DFT results

Crystal; Symmetry; Case; Theory; Remark; ΔE_f [eV]
La8Ge5As; I-4; neutral Ge vacancy (site 2 of 2), 28-atom cell, from the pure elements; HSE; doubtful: it includes the strain energy of another functional's geometry; 3.0
monoclinic CaAg₂Cu₉; C2/m; neutral Cu-site vacancy (site 2 of 3), 36-atom host supercell, chemical potentials taken from the elemental phases; r²SCAN+SOC; doubtful: it includes the strain energy of another functional's geometry; 0.7
triclinic Rh₇In₃; P1̄; neutral Rh-site vacancy (site 4 of 4), 30-atom supercell, In-rich conditions; r²SCAN; -; 0.9
SrCa2YSe4; P2/m; neutral Ca-on-Se antisite (next to 3 Ca, 2 Sr and 1 Y), 32-atom cell, from the pure elements; MS0; doubtful: it includes the strain energy of another functional's geometry; 8.2
Na3N; Pm-3m; neutral N vacancy, 32-atom cell, N-rich; HSE; doubtful: it includes the strain energy of another functional's geometry; -0.7
trigonal Zr₂TiMo₃N₆; P312; neutral Zr antisite on the Mo site (site 1 of 3), 36-atom host supercell, chemical potentials taken from the elemental phases; SevenNet-0 (machine-learned potential); -; -2.1
cubic MgHfNi₄; F4̄3m; neutral Ni antisite on the Mg site, 24-atom host supercell, chemical potentials taken from the elemental phases; PET-OMat-S (machine-learned potential); -; 0.2
SrCaMnO4; I4mm; neutral Ca-on-Mn antisite, 28-atom cell, from the pure elements; GGA-PBEsol; -; 3.0